formula; symmetry; system; method; remark; result
Ti2CN; I41/amd; F at a vacancy trap on the C sublattice, F-Ti coordination number 6, one N leaves its site to form the antisite N_C, incl. vacancy formation, μ_F from F2(g), μ_C from the pure element; r2SCAN+rVV10 on rescaled r2SCAN geometries; not checked against measurements; "heat of solution without zero-point correction -2.79 eV; heat of solution with the ZPE correction calculated in r2SCAN -2.77 eV"
the gas-phase dissociative ionization e⁻ + S(NMe2)2 → S(NMe2) + NMe2⁺ (rearranged) + 2 e⁻; -; -; r2SCAN-D4//ωB97X-D3(BJ); not checked against measurements; thermodynamic threshold energy at 0 K 7.77 eV
N2H4 on an otherwise clean Ti(0001) surface; -; molecularly adsorbed at 0.84 per nm²; RPBE; "the slab's magnetism is unchecked; at best metastable, as a reacted form is lower in r2SCAN+rVV10"; shortest adsorbate–surface N–Ti distance 2.34 Å
aqueous Al-N scission with H2SO4 as the etching species (Al(OH)2(H2O)-NHAl(OH)2(H2O) cluster for AlN); -; 3 more waters included explicitly, 1 mol dm⁻³ etchant with its components already associated, metal first takes up the new ligand; PBE0-D3(BJ)/SMD//B3LYP-D4; "this method missed its lab check; the metal has fewer neighbors than in many solids, so may react far more easily than its film; the metal may hold too few waters; ωB97M-V's barriers on metals are below measured ones; forms with a further bridge, which can be much lower, were left out"; "free energy of activation ΔG_act (25 °C, max. rise from reactants or any prior minimum) 66.2 kJ/mol; log10 of the Eyring rate constant per bond (s⁻¹) at 25 °C and 1 M preassociated etchant 1.2"
a free-standing (001) film of 6 cation layers cut from polar orthorhombic (Pca21) HfO2; -; polar axis c, 1×2 cell, with 1 × (F⁻ added on the positive face and O replaced by F on the negative face) per 52 Å² cell; r2SCAN on r2SCAN+rVV10 geometries; "not checked against measurements; includes the effect of the field from its faces' net charge; rough, as the bare film leaves this phase"; E(modified film + released H2O) − E(bare film + consumed HF), per pair of charges added to the faces -0.199 eV
diffusion of the interstitial F along the Σ5 (310)[001] symmetric tilt grain boundary in L12 Al3Sc; -; -; DFT (PBEsol); not checked against measurements; segregation energy of the defect from the Al3Sc lattice interior (negative = trapped at the boundary) -1.28 eV
Si dangling bond (backed by one Ge, one O and one Si) with As in place of the Si near the interface of HfO2/SiO2 on Si0.5Ge0.5(001) strained to Si; -; distance into Si0.5Ge0.5 from interface 1: 0.6 Å (upper (001) face of Si0.5Ge0.5, SiO2 overlayer); hybrid DFT (HSE06); "one site in one model; not checked against measurements"; passivation reaction energy (negative if exothermic) exchanging atoms with grey As and Si (Fermi level at mid-gap of Si0.5Ge0.5) -0.05 eV
clean (111)A surface of GaAs with 2×2 reconstruction; -; neutral S atom on As's site, slab model with a 1.66 nm² lateral cell; r2SCAN+rVV10; "this method missed its lab check; includes a rearrangement of the surface; may include the trapping of the dopant's carrier"; E_seg (layer 6 → layer 2, fourfold site), negative if favorable -0.11 eV
unmodified silver (111); -; ordered monolayer of the amine C12H27N (R-NH2 → RNH2*, R = dodecyl), surface density 4.63 molecules per nm², 1 in each cell; rev-vdW-DF2; "this kind of calculation missed its lab check; such changes were mostly too negative"; change in work function after coating (Δφ) -2.45 eV
ZrO2 + 12.5 at.% Ga (cation basis), orthorhombic Pbca, antipolar, with 3.12% of O sites empty to balance the dopant charge; -; on a (111) polar-phase template at -2% epitaxial strain, in its own energetically favored orientation, one Zr28Ga4O62 quasirandom configuration; r2SCAN+rVV10; -; "cell volume normalised by the number of cation sites 32.71 Å^3; in-plane film stress, averaged over the two in-plane directions (tensile > 0) -4.2 GPa"
gaseous MoCl(NCMe)2; -; name: bis(acetonitrile)chloromolybdenum; binary-encounter-Bethe (BEB) theory on Hartree-Fock orbitals with an ωB97M-V threshold; not checked against measurements; "total electron ionization cross section at 8 eV 0.0272 Å²; total electron ionization cross section at 10 eV 0.237 Å²; total electron ionization cross section at 12 eV 0.836 Å²; total electron ionization cross section at 15 eV 2.56 Å²; total electron ionization cross section at 20 eV 6.57 Å²; total electron ionization cross section at 30 eV 12.7 Å²"
amorphous indium gallium zinc oxide with an atomic ratio of In:Ga:Zn = 1:3:2; -; "O atom (bonded to 2 Ga and 1 Zn; 2.82 Å from the defect) at interstitial H (charge +1; as a hydroxyl; nearest metals Ga at 2.3 Å, Zn at 2.4 Å, Zn at 2.4 Å, Ga at 2.7 Å and Zn at 2.7 Å)"; HSE06 on r2SCAN geometries; "such values missed their lab check; a learned potential made the glass"; ¹⁷O quadrupole coupling C_Q (eQV_zz/h) 4.39 MHz
gaseous La(iPrCp)2; -; name: bis(isopropylcyclopentadienyl)lanthanum; binary-encounter-Bethe (BEB) theory on G0W0 levels//ωB97X-D3(BJ); not checked against measurements; "total electron ionization cross section at 8 eV 2.29 Å²; total electron ionization cross section at 10 eV 4.85 Å²; total electron ionization cross section at 12 eV 7.34 Å²; total electron ionization cross section at 15 eV 13.3 Å²; total electron ionization cross section at 20 eV 24.0 Å²; total electron ionization cross section at 30 eV 38.7 Å²"
Mo(cyclo-CCHCHCHCH)(CH2CHCH2)(CO)2* → Mo(CH2CHCH2)(CO)2* + cyclo-CCHCHCHCH* on Mo(110); -; -; harmonic transition-state theory on r2SCAN+rVV10//rev-vdW-DF2; "the same calculation in rev-vdW-DF2 missed its lab check on barriers; an adsorbate's ring lies on the surface, and has nearly left its metal"; "decadic logarithm of the forward rate coefficient in s⁻¹ at 200 °C 8.2; decadic logarithm of the forward rate coefficient in s⁻¹ at 300 °C 9.0; decadic logarithm of the forward rate coefficient in s⁻¹ at 400 °C 9.6"
the aqueous cleavage of the Si-H bond of SiF3-H by F⁻ with NH4⁺; -; 3 further explicit waters, etchant at 1 mol/L, its parts already together, associative path; LC-ωPBE-D3(BJ)/SMD//B3LYP-D4; "this method missed its lab check; the change with temperature is unreliable"; log10 of the Eyring rate constant per bond (s⁻¹) at 80 °C and 1 M preassociated etchant 3.5
amorphous indium-gallium oxide (1:2 In:Ga); -; "O atom (bonded to 2 In and 2 Ga; 3.38 Å from the defect) at interstitial H (charge -1; as H on metal; nearest metals Ga at 1.6 Å, In at 2.1 Å, Ga at 2.8 Å, Ga at 2.8 Å and Ga at 2.8 Å)"; DFT (r2SCAN); "such values missed their lab check; a learned potential made the glass; usually not the lowest form at this charge; the sign means little, as η is near 1"; "¹⁷O quadrupole coupling C_Q (eQV_zz/h) 2.30 MHz; η (EFG) 0.93"
BAs:Ge (F-43m, [Ge] = 2.3×10²¹ cm⁻³, 6.25% of the B sublattice); -; neutral dopants arranged periodically, cell fixed to the undoped r2SCAN cell; DFT (r2SCAN); not checked against measurements; "average relative lattice constant change expected on relaxing the supercell 1.185 %; linear lattice strain per unit dopant concentration 5.19 Å^3; calculated bandgap shift caused solely by the dopants' lattice strain 0.037 eV"
O interstitial in low-density amorphous InGaZnO4 (4.75 g/cm³); -; at a site where it rests at charge 0 as a peroxide ion, with O bonded to Ga at 1.90 Å, In at 2.28 Å, and O bonded to Zn at 2.15 Å, In at 2.25 Å, In at 2.26 Å, Fermi level at the conduction band minimum, against ½O2; HISS; "a learned potential made the glass; not checked against measurements, and a related check on crystals missed; a single hole may be bound too weakly; one site in one model; includes a lasting rearrangement of the glass; a lower form of another sort isn't counted"; formation energy of the defect in the -1 charge state -0.09 eV
Ni2Al3; P-3m1; D5₁₃ structure, uniaxial tension along [2-1-10], all other stress components relaxed; DFT (r2SCAN); -; [01-10] lateral strain at a longitudinal tensile strain of 15% -2.6 %
hydrolytic cleavage of the silicon–oxygen bond of the SiO2 model compound Si(OH)F2-OSiH3 by H3O⁺ in aqueous acid; -; extra explicit waters: 4, etchant: 1 M, mechanism: associative; r2SCAN-D4/SMD//B3LYP-D4; "this method missed its lab check; probably too high, as the hydronium must stay beside the bond"; "free energy of activation ΔG_act (25 °C, max. rise from reactants or any prior minimum) 57.8 kJ/mol; log10 of the reaction rate per bond in 1/s from the Eyring equation at 25 °C with 1 M etchant 2.7"
cation-codoped polar orthorhombic HfO2 containing Ba (6.25% of cation sites) and Nb (12.5% of cation sites); -; zero stress, one Hf26Nb4Ba2O64 special quasirandom structure (SQS); r2SCAN+rVV10; -; "volumetric mass density 9.685 g cm⁻³; effective infrared-active mode frequency 286 cm⁻¹"
short-circuited metal-insulator-metal stack (metal: Pt(111), insulator: wurtzite Al0.67Sc0.33N(0001)); -; 8 cation planes, ordered alloy with zigzag minority-cation chains, fcc Pt in-plane strained to the film, abrupt interfaces and one domain, metal atoms of the top electrode's first plane replaced by Ti, polarization pointing into the film from the top interface; TASK on r2SCAN+rVV10 geometries; "the same calculation in HSE06 missed its lab check; an electrode reconstructed"; "electron injection barrier at the electrode from which the polarization points away 0.73 eV; n-type SBH (polarization into the interface) 2.76 eV; p-type Schottky barrier with polarisation pointing away from the interface 3.34 eV; depth of the valence-band maximum below the electrode Fermi level (P toward the interface) 1.30 eV"
first intermediate in the aqueous cleavage of the Mo-N bond of MoO2(OH)-NHMoO2OH (a cluster model of the oxidised surface of a nitride of Mo) by H3PO4; -; "3 further explicit waters, etchant at 1 mol/L, a path on which the metal first binds the new group; at this point: with the bond whole and a new group other than water on the metal"; ωB97M-V/SMD//B3LYP-D4; -; "Wiberg bond index of the Mo–N bond to the leaving group 0.42; IAO net charge q(Mo) of the central atom 1.86 e; IAO-derived partial atomic charge on the N being displaced -0.94 e"
nitrided SiO2 on 4H-SiC(11-20); -; "N atom (bonded to 1 H at 1.03 Å and 3 Si at 1.84 to 1.87 Å; bonded to the added H; 1.1 Å into the 4H-SiC from the interface) at interstitial H (charge +1; 1.9 Å into the 4H-SiC from the interface) in a stack"; r2SCAN ΔSCF on HSE06 geometries; "atoms' shifts narrowly missed their lab check; one small model of the interface"; N 1s binding energy shift with respect to the same atom without the defect 2.39 eV